Simulation summary

r²SCAN+rVV10 run on Rb2LiUTe4 in P2/m finished: mean atoms-in-molecules (AIM) basin volume for Rb = 29.9 Å^3, mean atoms-in-molecules (AIM) basin volume for Li = 4.4 Å^3, mean atoms-in-molecules (AIM) basin volume for U = 22.3 Å^3, mean atoms-in-molecules (AIM) basin volume for Te = 50.4 Å^3
r2SCAN run on Ho2ZnS4 in Pnma finished: mean atoms-in-molecules (AIM) basin volume for Ho = 15.4 Å^3, mean atoms-in-molecules (AIM) basin volume for Zn = 13.3 Å^3, mean atoms-in-molecules (AIM) basin volume for S = 30.3 Å^3
r²SCAN+rVV10 run on Cs3Li2SnI9 in P-3m1 finished: mean atoms-in-molecules (AIM) basin volume for Cs = 41.9 Å^3, mean atoms-in-molecules (AIM) basin volume for Li = 4.1 Å^3, mean atoms-in-molecules (AIM) basin volume for Sn = 17.9 Å^3, mean atoms-in-molecules (AIM) basin volume for I = 51.6 Å^3
r²SCAN+rVV10 run on Y4AsTeSe2 in P2/m finished: mean atoms-in-molecules (AIM) basin volume for Y = 16.2 Å^3, mean atoms-in-molecules (AIM) basin volume for As = 33.6 Å^3, mean atoms-in-molecules (AIM) basin volume for Te = 38.4 Å^3, mean atoms-in-molecules (AIM) basin volume for Se = 32.4 Å^3
r2SCAN run on PdPt5Bi in P4/mmm finished: mean atoms-in-molecules (AIM) basin volume for Pd = 13.6 Å^3, mean atoms-in-molecules (AIM) basin volume for Pt = 17.9 Å^3, mean atoms-in-molecules (AIM) basin volume for Bi = 20.4 Å^3
r2SCAN run on CsLaP4O12 in P21 finished: mean atoms-in-molecules (AIM) basin volume for Cs = 38.4 Å^3, mean atoms-in-molecules (AIM) basin volume for La = 18.1 Å^3, mean atoms-in-molecules (AIM) basin volume for P = 2.9 Å^3, mean atoms-in-molecules (AIM) basin volume for O = 17.2 Å^3
r²SCAN+rVV10 run on Li2AgPaCl8 in P-1 finished: mean atoms-in-molecules (AIM) basin volume for Li = 3.7 Å^3, mean atoms-in-molecules (AIM) basin volume for Ag = 21.2 Å^3, mean atoms-in-molecules (AIM) basin volume for Pa = 17.6 Å^3, mean atoms-in-molecules (AIM) basin volume for Cl = 32.9 Å^3
r²SCAN+U run on Cr(OH)3 in R-3 finished: mean atoms-in-molecules (AIM) basin volume for Cr = 7.8 Å^3, mean atoms-in-molecules (AIM) basin volume for O = 13.1 Å^3, mean atoms-in-molecules (AIM) basin volume for H = 1.5 Å^3
r2SCAN run on LaNiPdGa2 in P4/nmm finished: mean atoms-in-molecules (AIM) basin volume for La = 21.6 Å^3, mean atoms-in-molecules (AIM) basin volume for Ni = 15.9 Å^3, mean atoms-in-molecules (AIM) basin volume for Pd = 22.4 Å^3, mean atoms-in-molecules (AIM) basin volume for Ga = 16.4 Å^3
r²SCAN+rVV10 run on MgMoO4 in C2/c finished: mean atoms-in-molecules (AIM) basin volume for Mg = 4.8 Å^3, mean atoms-in-molecules (AIM) basin volume for Mo = 9.1 Å^3, mean atoms-in-molecules (AIM) basin volume for O = 14.0 Å^3
r2SCAN run on CaPd2Al in Pmmn finished: mean atoms-in-molecules (AIM) basin volume for Ca = 14.4 Å^3, mean atoms-in-molecules (AIM) basin volume for Pd = 27.5 Å^3, mean atoms-in-molecules (AIM) basin volume for Al = 10.7 Å^3
r2SCAN run on RaCrN3 in P21/m finished: mean atoms-in-molecules (AIM) basin volume for Ra = 27.5 Å^3, mean atoms-in-molecules (AIM) basin volume for Cr = 9.2 Å^3, mean atoms-in-molecules (AIM) basin volume for N = 14.1 Å^3
r²SCAN+rVV10 run on GeH3Cl in Cmc21 finished: mean atoms-in-molecules (AIM) basin volume for Ge = 15.0 Å^3, mean atoms-in-molecules (AIM) basin volume for H = 10.1 Å^3, mean atoms-in-molecules (AIM) basin volume for Cl = 32.7 Å^3
r2SCAN run on Pd11In5 in P2/m finished: mean atoms-in-molecules (AIM) basin volume for Pd = 16.9 Å^3, mean atoms-in-molecules (AIM) basin volume for In = 15.1 Å^3
r²SCAN+rVV10 run on Cs3BaGe2Br9 in P-3m1 finished: mean atoms-in-molecules (AIM) basin volume for Cs = 42.8 Å^3, mean atoms-in-molecules (AIM) basin volume for Ba = 26.8 Å^3, mean atoms-in-molecules (AIM) basin volume for Ge = 16.9 Å^3, mean atoms-in-molecules (AIM) basin volume for Br = 41.4 Å^3
r2SCAN run on FeNi14Zn in Amm2 finished: mean atoms-in-molecules (AIM) basin volume for Fe = 10.2 Å^3, mean atoms-in-molecules (AIM) basin volume for Ni = 10.8 Å^3, mean atoms-in-molecules (AIM) basin volume for Zn = 10.4 Å^3
r2SCAN run on MgPd4Ag in C2/m finished: mean atoms-in-molecules (AIM) basin volume for Mg = 5.5 Å^3, mean atoms-in-molecules (AIM) basin volume for Pd = 17.8 Å^3, mean atoms-in-molecules (AIM) basin volume for Ag = 16.9 Å^3
r2SCAN run on Zr2Bi in I4/mmm finished: mean atoms-in-molecules (AIM) basin volume for Zr = 19.1 Å^3, mean atoms-in-molecules (AIM) basin volume for Bi = 33.3 Å^3
r²SCAN+rVV10 run on C5H8BrIN2OS in P-1 finished: mean atoms-in-molecules (AIM) basin volume for Br = 39.5 Å^3
r2SCAN run on Rh2GaAl in P4/mmm finished: mean atoms-in-molecules (AIM) basin volume for Rh = 18.8 Å^3, mean atoms-in-molecules (AIM) basin volume for Ga = 10.8 Å^3, mean atoms-in-molecules (AIM) basin volume for Al = 5.0 Å^3
r²SCAN+U run on NiTiF6 in Fm-3m finished: mean atoms-in-molecules (AIM) basin volume for Ni = 8.7 Å^3, mean atoms-in-molecules (AIM) basin volume for Ti = 6.4 Å^3, mean atoms-in-molecules (AIM) basin volume for F = 15.0 Å^3
r2SCAN run on GaPO4·H2O in C2/c finished: mean atoms-in-molecules (AIM) basin volume for Ga = 6.9 Å^3, mean atoms-in-molecules (AIM) basin volume for H = 1.4 Å^3, mean atoms-in-molecules (AIM) basin volume for P = 2.7 Å^3, mean atoms-in-molecules (AIM) basin volume for O = 14.2 Å^3
r2SCAN run on LaIrSn in Pnma finished: mean atoms-in-molecules (AIM) basin volume for La = 21.5 Å^3, mean atoms-in-molecules (AIM) basin volume for Ir = 26.9 Å^3, mean atoms-in-molecules (AIM) basin volume for Sn = 21.4 Å^3
r2SCAN run on Nb3AlB8 in P6/mmm finished: mean atoms-in-molecules (AIM) basin volume for Nb = 11.6 Å^3, mean atoms-in-molecules (AIM) basin volume for Al = 4.3 Å^3, mean atoms-in-molecules (AIM) basin volume for B = 8.8 Å^3